[PBE] ZnTe, Al(Zn), on 1 of 16 sublattice sites: lattice parameter along the a axis = 6.210 Å, avg. dopant–NN distance (4 neighbors) = 2.706 Å, lattice volume change on a per-atom basis = 1.460 %
[PBE] MoWN2 (P3m1, No. 156): lattice parameter along the a axis = 5.749 Å, c lattice constant = 5.713 Å
[PBE+D3(BJ)] MoWSe4 (P-6m2): lattice parameter along the a axis = 3.279 Å, c lattice constant = 12.76 Å
[PBEsol] Ge2SiN4 (R3m, No. 160), Ga(Si) (6-fold site), on 1 of 4 sublattice sites: lattice parameter along the a axis = 5.751 Å, c lattice constant = 14.03 Å, avg. dopant–NN distance (6 neighbors) = 2.037 Å, lattice volume change on a per-atom basis = 1.986 %
[PBEsol] SnSiO4 (Cmmm), under +1.5% of biaxial strain in the (001) plane ({001} on the underlying tetragonal axes): lattice parameter along the a axis = 6.370 Å, cell parameter along the b axis = 6.533 Å, c lattice constant = 2.929 Å
[PBEsol] ThCr2Si2-type Pd2BaAs2 (I4/mmm, No. 139), Cs(Ba), on 1 of 5 sublattice sites: lattice parameter along the a axis = 4.393 Å, c lattice constant = 11.40 Å, avg. dopant–NN distance (18 neighbors) = 3.661 Å, lattice volume change on a per-atom basis = 6.233 %
[r2SCAN+rVV10] Nb2WMoS8 (Pmm2): lattice parameter along the a axis = 3.257 Å, cell parameter along the b axis = 12.12 Å, c lattice constant = 5.649 Å
[PBEsol] HgZn3S2Te2 (P1): lattice parameter along the a axis = 4.103 Å, cell parameter along the b axis = 7.155 Å, c lattice constant = 7.200 Å, crystallographic density Dx = 5.955 g/cc, mean nearest-neighbour (NN) spacing = 2.450 Å, average bond length from Zn to its 4 closest atoms = 2.498 Å
[r2SCAN+D3(BJ)] ScHO2 (Cmc21, No. 36): lattice parameter along the a axis = 3.249 Å, cell parameter along the b axis = 12.78 Å, c lattice constant = 4.033 Å, crystallographic density Dx = 3.093 g/cc, mean nearest-neighbour (NN) spacing = 1.536 Å, average layer spacing d_avg = 6.389 Å; vs expt.: ScHO2 (orthorhombic, Cmcm): density 3020 kg/m³
[r2SCAN] A15 AlNb3: lattice parameter along the a axis = 5.178 Å; vs expt.: a = 5.19 Å (A15)
[r2SCAN] Hg2MgSeTe2 (P3m1, No. 156): lattice parameter along the a axis = 4.545 Å, c lattice constant = 10.99 Å
[PBE] CdSnO3 (R32): lattice parameter along the a axis = 5.629 Å, c lattice constant = 14.57 Å
[PBEsol] Pd2Ge (P31m, No. 157), Si(Ge) (site 1 of 2), on 1 of 9 sublattice sites: lattice parameter along the a axis = 6.653 Å, c lattice constant = 3.439 Å, avg. dopant–NN distance (9 neighbors) = 2.539 Å, lattice volume change on a per-atom basis = -0.381 %
[PBE] Ge5Sn (I-4m2, No. 119), In(Sn), on 1 of 5 sublattice sites: lattice parameter along the a axis = 4.169 Å, c lattice constant = 17.86 Å, avg. dopant–NN distance (4 neighbors) = 2.621 Å, lattice volume change on a per-atom basis = -0.092 %
[r2SCAN] AlNaI4 (Pnma, No. 62), Mg(Na), on 1 of 4 sublattice sites: lattice parameter along the a axis = 14.89 Å, cell parameter along the b axis = 8.226 Å, c lattice constant = 8.327 Å, avg. dopant–NN distance (6 neighbors) = 3.383 Å, lattice volume change on a per-atom basis = 0.988 %
[PBE] Si2GeSn (P3m1, No. 156), Ga(Si) (next to 3 Si and 1 Sn), with 12.5% gallium: lattice parameter along the a axis = 4.076 Å, c lattice constant = 6.905 Å, avg. dopant–NN distance (4 neighbors) = 2.508 Å, lattice volume change on a per-atom basis = 0.414 %
[PBEsol] NiCoHfSi2 (I-4m2, No. 119), Au(Co), with 11.1% gold: lattice parameter along the a axis = 3.708 Å, c lattice constant = 9.678 Å, avg. dopant–NN distance (4 neighbors) = 2.395 Å, lattice volume change on a per-atom basis = 1.586 %
[rev-vdW-DF2] Sn2SeTe (C2/m, No. 12): lattice parameter along the a axis = 12.14 Å, cell parameter along the b axis = 4.380 Å, c lattice constant = 8.838 Å, crystallographic density Dx = 6.278 g/cc, mean nearest-neighbour (NN) spacing = 2.851 Å, cell angle beta (conventional cell) = 90.91 deg
[PBE] Ta3WSi2 (C2), As substituting for Si (next to 2 Si and 8 Ta), 12.5% As: lattice parameter along the a axis = 7.972 Å, cell parameter along the b axis = 6.123 Å, c lattice constant = 7.972 Å, avg. dopant–NN distance (10 neighbors) = 2.651 Å, lattice volume change on a per-atom basis = 0.567 %
[PBEsol] Ni3CoSi4 (Pm, No. 6), (100) biaxial strain ε∥ = +2%, ordered-cell indexing: lattice parameter along the a axis = 5.046 Å, cell parameter along the b axis = 3.304 Å, c lattice constant = 5.738 Å
[PBE] Ca2WMoO8 (I-4): lattice parameter along the a axis = 5.292 Å, c lattice constant = 11.53 Å, crystallographic density Dx = 5.016 g/cc, mean nearest-neighbour (NN) spacing = 1.909 Å, average bond length from Ca to its 8 closest atoms = 2.486 Å
[PBEsol] CuAu-ordered Ga2AsSb, Sn(Sb), +2.4% equibiaxial strain parallel to (001), Sn doping level 25%: lattice parameter along the a axis = 4.278 Å, c lattice constant = 5.746 Å, avg. dopant–NN distance (4 neighbors) = 2.603 Å, lattice volume change on a per-atom basis = 0.151 %
[r2SCAN] A15 Nb3Ge (Pm-3n, No. 223): lattice parameter along the a axis = 5.147 Å; vs expt.: a = 5.13 Å (A15)
[PBE] NaMo3Se3 (P63/m), Sr substituting for Na, 1 in 4: lattice parameter along the a axis = 8.825 Å, c lattice constant = 4.509 Å, avg. dopant–NN distance (12 neighbors) = 3.423 Å, lattice volume change on a per-atom basis = -0.470 %